Simulation summary

When cubic Rb<sub>2</sub>TiF<sub>6</sub> is calculated with r²SCAN, the bulk modulus B<sub>0</sub> is 19 GPa.